According to r2SCAN+rVV10, AlSbTe3 (space group P21/m) (remark: elastically unstable) has an elastic constant (C44) of 4.9 GPa, an elastic constant (C55) of 4.8 GPa, an elastic constant (C66) of -0.7 GPa, an elastic constant (C15) of 1.6 GPa, an elastic constant (C25) of -1.3 GPa and an elastic constant (C35) of 2.2 GPa. At the r2SCAN level, trigonal Ti$_{10}$AuSn$_{6}$ (space group No. 162) shows a site moments (Sn) of -0.03 μB.